First-principles data

DFT-PBE gives AlGaO₃ in No. 155 (-1.2% biaxial strain parallel to (101̄0)) an E_strain of 3.639 meV per atom and a mean in-plane stress (negative in compression) of -4.946 GPa.